DFT results

At the DFT-r2SCAN level, Pd5Cu4In in P4/mmm shows an In 5p orbital occupancy per atom of 2.1 and an E_F-referenced center of mass of the occupied In 5p partial DOS of -4.19 eV.
According to r²SCAN+rVV10, C16H12N2O4PbS in P-1 has a S 3p orbital occupancy per atom of 4.0 and a VBM-referenced center of mass of the occupied S 3p partial DOS of -2.18 eV.
At the r²SCAN+rVV10 level, C13H16BNO2 in C2/c shows a C 2p orbital occupancy per atom of 2.9, a VBM-referenced center of mass of the occupied C 2p partial DOS of -3.75 eV, a H 1s orbital occupancy per atom of 0.7, a VBM-referenced center of mass of the occupied H 1s partial DOS of -4.57 eV, a B 2p orbital occupancy per atom of 1.3 and a VBM-referenced center of mass of the occupied B 2p partial DOS of -4.03 eV.
At the DFT-r2SCAN level, ScMnNiSi2 in I-4m2 shows a Si 3p orbital occupancy per atom of 3.3 and an E_F-referenced center of mass of the occupied Si 3p partial DOS of -3.83 eV.
At the DFT-r2SCAN level, La8CoRuPd2 in P2/m shows a La 5d orbital occupancy per atom of 2.1, an E_F-referenced center of mass of the occupied La 5d partial DOS of -1.62 eV, a La 4f orbital occupancy per atom of 0.2, an E_F-referenced center of mass of the occupied La 4f partial DOS of -1.79 eV, a Co 3d orbital occupancy per atom of 7.9 and an E_F-referenced center of mass of the occupied Co 3d partial DOS of -1.83 eV.
At the r²SCAN+U+rVV10 level, KTlMnBr4 in P21/m shows a K 3p orbital occupancy per atom of 6.0, a VBM-referenced center of mass of the occupied K 3p partial DOS of -12.23 eV, a Tl 6s orbital occupancy per atom of 2.0, a VBM-referenced center of mass of the occupied Tl 6s partial DOS of -3.34 eV, a Tl 6p orbital occupancy per atom of 0.8 and a Mn 3d orbital occupancy per atom of 5.2.
According to DFT-r2SCAN, Bi3O2(AsO4)2 in P-1 has a Bi 6s orbital occupancy per atom of 1.8, a VBM-referenced center of mass of the occupied Bi 6s partial DOS of -7.82 eV, a Bi 6p orbital occupancy per atom of 1.2, a VBM-referenced center of mass of the occupied Bi 6p partial DOS of -3.58 eV, an As 4s orbital occupancy per atom of 0.5 and a VBM-referenced center of mass of the occupied As 4s partial DOS of -8.45 eV.
At the DFT-r2SCAN level, cubic Ba2BiTaO6 in Fm-3m shows a Ba 5p orbital occupancy per atom of 5.9, a VBM-referenced center of mass of the occupied Ba 5p partial DOS of -12.57 eV, a Bi 6s orbital occupancy per atom of 1.7, a VBM-referenced center of mass of the occupied Bi 6s partial DOS of -8.31 eV, a Bi 6p orbital occupancy per atom of 1.3 and a VBM-referenced center of mass of the occupied Bi 6p partial DOS of -5.10 eV.
According to DFT-r2SCAN, Ta4Ir5In in Pmmm has an In 5p orbital occupancy per atom of 2.3 and an E_F-referenced center of mass of the occupied In 5p partial DOS of -4.43 eV.
At the r²SCAN+rVV10 level, MnAuTe2 in R-3m shows a Mn 3d orbital occupancy per atom of 5.4, an E_F-referenced center of mass of the occupied Mn 3d partial DOS of -3.46 eV, an Au 5d orbital occupancy per atom of 9.7, an E_F-referenced center of mass of the occupied Au 5d partial DOS of -3.35 eV, a Te 5s orbital occupancy per atom of 1.8 and an E_F-referenced center of mass of the occupied Te 5s partial DOS of -11.57 eV.
According to DFT-r2SCAN, Y3S2 in R-3c has an Y 4d orbital occupancy per atom of 2.1, an E_F-referenced center of mass of the occupied Y 4d partial DOS of -2.63 eV, a S 3p orbital occupancy per atom of 4.6 and an E_F-referenced center of mass of the occupied S 3p partial DOS of -5.19 eV.
According to DFT-r2SCAN, LaCu3Ge in Cmcm has a Ge 4s orbital occupancy per atom of 1.5, an E_F-referenced center of mass of the occupied Ge 4s partial DOS of -8.65 eV, a Ge 4p orbital occupancy per atom of 3.4 and an E_F-referenced center of mass of the occupied Ge 4p partial DOS of -2.67 eV.
According to r²SCAN+rVV10, FeTiTe2 in Pmna has a Te 5p orbital occupancy per atom of 4.5 and an E_F-referenced center of mass of the occupied Te 5p partial DOS of -3.23 eV.
At the DFT-r2SCAN level, Bi2O2Se in I4/mmm shows a Se 4p orbital occupancy per atom of 4.8 and a VBM-referenced center of mass of the occupied Se 4p partial DOS of -1.25 eV.
According to DFT-r2SCAN, Ti6Fe5Ir in Immm has a Ti 3d orbital occupancy per atom of 2.9, an E_F-referenced center of mass of the occupied Ti 3d partial DOS of -2.22 eV, a Fe 3d orbital occupancy per atom of 6.9, an E_F-referenced center of mass of the occupied Fe 3d partial DOS of -1.88 eV, an Ir 5d orbital occupancy per atom of 8.0 and an E_F-referenced center of mass of the occupied Ir 5d partial DOS of -3.84 eV.
According to r²SCAN+rVV10, La4P3Cl in Cmmm has a Cl 3p orbital occupancy per atom of 5.3 and an E_F-referenced center of mass of the occupied Cl 3p partial DOS of -6.85 eV.